Calculated properties

Calculations on interstitial B in the subsurface region of the Mo/Si-terminated tetragonal MoSi2(110) surface (1.9 B/nm², most stable site at a depth of 2.15–4.3 Å) with rev-vdW-DF2 (remark: this method missed its lab check on pure metals) yield a solution energy of boron with respect to gaseous BH3 less 3/2 H2 (exothermic negative) of 0.39 eV and an energy referenced to boron adsorbed on the surface of 0.73 eV.
Calculations on an F atom (bonded to 3 Ti of the surface; one of 2 alike) of reacted hexafluoroacetylacetone (enol) (split into C5HF4O2 (on Ti), 2 × F (on Ti) and H (on Ti)) on bare Ti(0001) (coverage 0.84 per nm²) with RPBE ΔSCF on r²SCAN+rVV10 geometries (remark: its lab check passed, but had no case like this; other products may be lower) yield a F 1s binding energy (referenced to the Fermi level, calibrated to one measured line) of 685.71 eV.
Calculations on the reaction SiH4* → SiH3* + H* on Rh(111) precovered with 1.3 hfac per nm² (1.57 nm² cell, hfac: hexafluoroacetylacetonate) with rev-vdW-DF2 (remark: this method missed its lab check on clean surfaces' barriers; an adsorbed state may be short-lived; only a state on top of the layer, and a chemisorbed one may have been missed; it may split as it lands; no saddle, as the path falls straight to the products; further bonds break past the saddle) yield a peak energy of the proposed reaction pathway with respect to the adsorbed reactant of 0.00 eV.
With hybrid DFT (HSE06), we obtain for F on O's site next to Mg on Al's site in θ-Al2O3 in C2/m (charge -1, spin 1/2, on the O site with 3 Al at a mean 1.83 Å and the Al site with 6 O at a mean 1.93 Å, about C1 symmetry, nucleus: Al with 3 O at 1.77 to 1.80 Å and 1 F at 1.89 Å, with the most spin) (remark: this charge is never the stable one; the isotropic part lacks core polarization) an isotropic component of the aluminum-27 hyperfine interaction of 609 MHz and a ²⁷Al anisotropic hyperfine constant b (A∥ = a + 2b) of 26.5 MHz.
Calculations on the gas-phase ion-pair formation e⁻ + TeH(NHtBu) → TeH⁻ + NHtBu⁺ (rearranged) + e⁻ with CCSD(T)//ωB97X-D3(BJ) (remark: not checked against measurements) yield a thermochemical threshold at 0 K of 5.00 eV.
With hybrid DFT (HSE06), we obtain for a nitrogen–scandium defect pair (N(O)–Sc(Hf)) in orthorhombic HfO2 in #29 (charge +3, spin 1/2, on the O site with 3 Hf at a mean 2.10 Å, about C1 symmetry, nucleus: Sc with 6 O at 1.96 to 2.27 Å and 1 N at 2.29 Å, part of the defect, 2.29 Å from the atom with the most spin) (remark: transition-metal guests' couplings missed their lab check; the electron may be partly the host's own) a ⁴⁵Sc HFC principal component Aii (smallest by absolute value) of -12.4 MHz, a principal ⁴⁵Sc hyperfine coupling constant (second largest in magnitude) of -21.9 MHz, a ⁴⁵Sc A-tensor principal component of largest magnitude of -24.3 MHz and a core-polarisation contribution to A_iso(⁴⁵Sc) of -1.25 MHz.
Calculations on erbium at the antimony position in rhombohedral Sb2Te3 in #166 with r²SCAN+rVV10 with HSE06 band edges (remark: this method missed its lab check) yield a sole stable charge state of 0.00 e.
Calculations on a vacant O site near the interface of (001)-oriented monoclinic ZrO2 on amorphous SiO2 (at a depth of 0.6 Å in amorphous SiO2 from interface 2, with 1 Si and 1 Zr nearest neighbors) with DFT (r2SCAN) (remark: one site in one model; the same calculation in HSE06 missed its lab check) yield an Et − EV (0/-1, m-ZrO2) of 4.15 eV.